{"formula": "orthorhombic ordered In0.5Al0.5As0.25Sb0.75", "sg": "Imm2", "xc": "rSCAN", "remark": "doubtful: it includes the strain energy of another functional's geometry", "E_form [eV atom⁻¹]": -0.02}
{"formula": "rhombohedral Ti3Hf2CN4", "sg": "R3m", "case": "-2% biaxial strain in the (0001) plane", "xc": "MACE-MPA-0 (machine-learned potential)", "cell volume per atom [Å³/atom]": 10.3}
{"formula": "tetragonal Ca3Fe2O6 (calcium iron oxide)", "sg": "I4/mmm", "xc": "DFT (LDA)", "remark": "doubtful", "density of states within about 0.4 eV of the Fermi energy [states/eV per atom]": 0.473}
{"formula": "monoclinic Pt-Pd-Ni compound PtPdNi2", "sg": "Cm", "case": "no spin", "xc": "DFT-PBEsol", "cell volume per atom [Å³/atom]": 12.6}
{"formula": "orthorhombic PbCsIClBr", "sg": "Pmmm", "case": "+4.5% shear strain between [010] and [100]", "xc": "HSE06@PBE", "theoretical electronic band gap [eV]": 1.91}
{"formula": "InZr2C MAX phase", "xc": "DFT-r2SCAN", "density of states within about 0.2 eV of the Fermi energy [states/eV per atom]": 0.268}
{"formula": "tetragonal ordered Sc0.6In0.2Al0.2N", "sg": "I4mm", "case": "+1% biaxial strain in the (110) plane", "xc": "DFT-PBEsol", "energy relative to the unstrained structure [meV/atom]": 2.540, "average in-plane stress (σxx + σyy)/2 (tensile > 0) [GPa]": 3.808}
{"formula": "tetragonal HfTeF2", "sg": "P4/mmm", "case": "-1% biaxial strain in the (001) plane", "xc": "B3LYP", "theoretical electronic band gap [eV]": 0.81}